H/Si(110) (H-capped everywhere but the reacting site), band of the bend of SiH bonded to Ge and two Si (2 modes per cell) at the reacting site before the step Si2H6(g) → Si2H5* + H* (at two bonded surface atoms (bare Ge and bare Ge)), 1.3 nm² per periodic cell by r2SCAN+rVV10 (remark: not checked against measurements; this method's intensities are noisy on Si and Ge, and weak ones by twofold or more) => out-of-plane IR intensity per cell 1.6 km/mol